Calculated properties

[r²SCAN] AgCu₂TeS in P2₁/m, #11: Im ε_inter at ħω = 3 eV = 5.0, Im ε_inter at ħω = 5 eV = 7.9
[r²SCAN+rVV10] Ni₅SnTe₂ in I4/mmm, #139: Im ε_inter at ħω = 0.5 eV = 41, Im ε_inter at ħω = 0.75 eV = 42, Im ε_inter at ħω = 1 eV = 39, Im ε_inter at ħω = 1.25 eV = 40, Im ε_inter at ħω = 1.5 eV = 29, Im ε_inter at ħω = 2 eV = 18
[r²SCAN] CaRu₂GeP in I4mm, #107: Im ε_inter at ħω = 0.5 eV = 23, Im ε_inter at ħω = 0.75 eV = 14, Im ε_inter at ħω = 1 eV = 15, Im ε_inter at ħω = 1.25 eV = 14, Im ε_inter at ħω = 1.5 eV = 12, Im ε_inter at ħω = 2 eV = 16
[r²SCAN] La₂Zn₄AlGe₃ in P-4m2, #115: Im ε_inter at ħω = 3 eV = 19, Im ε_inter at ħω = 5 eV = 7.7
[r²SCAN+rVV10] Tl₄SnSe₃ in I4/mcm, #140: Im ε_inter at ħω = 0.5 eV = 1.8, Im ε_inter at ħω = 0.75 eV = 4.7, Im ε_inter at ħω = 1 eV = 6.3, Im ε_inter at ħω = 1.25 eV = 9.6, Im ε_inter at ħω = 1.5 eV = 12, Im ε_inter at ħω = 2 eV = 17
[r²SCAN] AlBC in P-6m2, #187: Im ε_inter at ħω = 3 eV = 25, Im ε_inter at ħω = 5 eV = 7.8
[r²SCAN] PdCu₂Zn₂ in Immm, #71: Im ε_inter at ħω = 0.5 eV = 66, Im ε_inter at ħω = 0.75 eV = 29, Im ε_inter at ħω = 1 eV = 20, Im ε_inter at ħω = 1.25 eV = 14, Im ε_inter at ħω = 1.5 eV = 8.9, Im ε_inter at ħω = 2 eV = 7.4
[r²SCAN] Rh₃IrZn₂ in P4/mmm, #123: Im ε_inter at ħω = 3 eV = 15, Im ε_inter at ħω = 5 eV = 5.7
[r²SCAN] Ta₂Rh₉Cu in P4/mmm, #123: Im ε_inter at ħω = 0.5 eV = 84, Im ε_inter at ħω = 0.75 eV = 72, Im ε_inter at ħω = 1 eV = 66, Im ε_inter at ħω = 1.25 eV = 53, Im ε_inter at ħω = 1.5 eV = 44, Im ε_inter at ħω = 2 eV = 33
[r²SCAN] Mg₂GaAl in C2/m, #12: Im ε_inter at ħω = 0.5 eV = 86, Im ε_inter at ħω = 0.75 eV = 39, Im ε_inter at ħω = 1 eV = 23, Im ε_inter at ħω = 1.25 eV = 33, Im ε_inter at ħω = 1.5 eV = 29, Im ε_inter at ħω = 2 eV = 32
[r²SCAN] Ti₃NiAl₃Si₂ in P-62m, #189: Im ε_inter at ħω = 0.5 eV = 48, Im ε_inter at ħω = 0.75 eV = 34, Im ε_inter at ħω = 1 eV = 37, Im ε_inter at ħω = 1.25 eV = 34, Im ε_inter at ħω = 1.5 eV = 27, Im ε_inter at ħω = 2 eV = 19
[r²SCAN] MgPd9Bi2 in P4/mmm: Im ε_inter at ħω = 3 eV = 12, Im ε_inter at ħω = 5 eV = 6.0
[r²SCAN] Mg₄Cu₃Au in P4/mmm, #123: Im ε_inter at ħω = 0.5 eV = 36, Im ε_inter at ħω = 0.75 eV = 21, Im ε_inter at ħω = 1 eV = 27, Im ε_inter at ħω = 1.25 eV = 20, Im ε_inter at ħω = 1.5 eV = 20, Im ε_inter at ħω = 2 eV = 15
[r²SCAN] Ca₂Ni₃GaGe₄ in P-4m2, #115: Im ε_inter at ħω = 3 eV = 10, Im ε_inter at ħω = 5 eV = 8.1
[r²SCAN] Mg₃TaPt₄ in P4/mmm, #123: Im ε_inter at ħω = 3 eV = 12, Im ε_inter at ħω = 5 eV = 6.7
[r²SCAN+U] Sr₂FeSnO₆ in Fm-3m, #225: Im ε_inter at ħω = 0.5 eV = 26, Im ε_inter at ħω = 0.75 eV = 6.5, Im ε_inter at ħω = 1 eV = 6.4, Im ε_inter at ħω = 1.25 eV = 5.2, Im ε_inter at ħω = 1.5 eV = 3.1, Im ε_inter at ħω = 2 eV = 1.1
[r²SCAN] La2IrPt3Si4 in P-4m2: Im ε_inter at ħω = 3 eV = 14, Im ε_inter at ħω = 5 eV = 9.7
[r²SCAN] ScIr₂Ga₄ in R-3m, #166: Im ε_inter at ħω = 0.5 eV = 25, Im ε_inter at ħω = 0.75 eV = 22, Im ε_inter at ħω = 1 eV = 16, Im ε_inter at ħω = 1.25 eV = 17, Im ε_inter at ħω = 1.5 eV = 15, Im ε_inter at ħω = 2 eV = 12
[r²SCAN] LaCu9Al4 in I4/mcm: Im ε_inter at ħω = 3 eV = 8.9, Im ε_inter at ħω = 5 eV = 6.9
[r²SCAN] PdSe₂ in C2/m, #12: Im ε_inter at ħω = 0.5 eV = 64, Im ε_inter at ħω = 0.75 eV = 53, Im ε_inter at ħω = 1 eV = 30, Im ε_inter at ħω = 1.25 eV = 26, Im ε_inter at ħω = 1.5 eV = 25, Im ε_inter at ħω = 2 eV = 18
[r²SCAN] Mg₂SbSe in R-3m, #166: Im ε_inter at ħω = 3 eV = 2.5, Im ε_inter at ħω = 5 eV = 12
[r²SCAN] Cu3Zn in Pmmn: Im ε_inter at ħω = 3 eV = 5.7, Im ε_inter at ħω = 5 eV = 6.5
[r²SCAN] Ag₂Al₅ in R-3m, #166: Im ε_inter at ħω = 0.5 eV = 177, Im ε_inter at ħω = 0.75 eV = 123, Im ε_inter at ħω = 1 eV = 71, Im ε_inter at ħω = 1.25 eV = 42, Im ε_inter at ħω = 1.5 eV = 31, Im ε_inter at ħω = 2 eV = 24
[r²SCAN] Ag₄Au₂Sn₃ in C2/m, #12: Im ε_inter at ħω = 3 eV = 11, Im ε_inter at ħω = 5 eV = 4.1
[r²SCAN] Pd5CuAu6 in Immm: Im ε_inter at ħω = 3 eV = 11, Im ε_inter at ħω = 5 eV = 5.0
[r²SCAN] ZrMn3B2 in P6/mmm: Im ε_inter at ħω = 0.5 eV = 51, Im ε_inter at ħω = 0.75 eV = 45, Im ε_inter at ħω = 1 eV = 30, Im ε_inter at ħω = 1.25 eV = 20, Im ε_inter at ħω = 1.5 eV = 21, Im ε_inter at ħω = 2 eV = 20
[r²SCAN+rVV10] AgNbTe₂ in Cm, #8: Im ε_inter at ħω = 3 eV = 13, Im ε_inter at ħω = 5 eV = 11
[r²SCAN] Zr5NiPb3 in P63/mcm: Im ε_inter at ħω = 0.5 eV = 64, Im ε_inter at ħω = 0.75 eV = 34, Im ε_inter at ħω = 1 eV = 25, Im ε_inter at ħω = 1.25 eV = 18, Im ε_inter at ħω = 1.5 eV = 18, Im ε_inter at ħω = 2 eV = 17
[r²SCAN] Pt₂AuIn₂ in P4/mbm, #127: Im ε_inter at ħω = 0.5 eV = 71, Im ε_inter at ħω = 0.75 eV = 28, Im ε_inter at ħω = 1 eV = 27, Im ε_inter at ħω = 1.25 eV = 23, Im ε_inter at ħω = 1.5 eV = 21, Im ε_inter at ħω = 2 eV = 14
[r²SCAN] MgCoB in P4/nmm, #129: Im ε_inter at ħω = 3 eV = 9.3, Im ε_inter at ħω = 5 eV = 9.2
[r²SCAN] Au₉In₄ in P-43m, #215: Im ε_inter at ħω = 3 eV = 7.7, Im ε_inter at ħω = 5 eV = 4.1
[r²SCAN] La₂RhZn in P2/m, #10: Im ε_inter at ħω = 3 eV = 12, Im ε_inter at ħω = 5 eV = 7.9